Task: estimate the r2SCAN meta-GGA result for a Zn atom (bonded to 4 O; 3.29 Å from the defect) at an O vacancy holding two H (charge +2; as one H on metal and a hydroxyl; the missing O was bonded to 2 In, 1 Ga and 1 Zn; nearest metals Ga at 1.9 Å, Zn at 2.1 Å, In at 2.3 Å, In at 2.5 Å and Zn at 3.3 Å) in amorphous InGaZnO4 quenched at 3 K/ps (remark: such values missed their lab check; a learned potential made the glass).
Answer: C_Q(⁶⁷Zn) 18.9 MHz and η (EFG) 0.44